First-principles data

| compound | symmetry | theory | result |
|---|---|---|---|
| trigonal Ta$_{2}$NbCo$_{9}$ | P$\bar{3}$m1 | DFT (r2SCAN) | volume 11.7 Å³ per atom |
| TaNbN2 | P-6m2 | DFT (PBE) | bulk modulus 326 GPa |
| Hf2MoMnAl2 | Amm2 | DFT (PBE) | volume 16.8 Å³ per atom |
| SiC | P3m1 | DFT (PBE) | energy relative to the P63mc structure 0.99 meV/atom |